Formula	Space group	Theory	Wannier–Mott exciton Rydberg energy Ry* [eV]	Wannier-Mott exciton radius [Å]
Cu<sub>2</sub>BrCl	P-4m2	the Wannier-Mott model (on r2SCAN's masses and permittivity)	0.104	14.3